First-principles data

At the HSE06 level, WO3 (Pm-3m) (+6.75% shear strain between [001] and [110]) shows a mean nearest-neighbour (NN) spacing of 1.892 angstrom, a shortest O–neighbor distance in the first coordination shell of 1.892 angstrom and a first-shell O bond distance (max.) of 1.892 angstrom.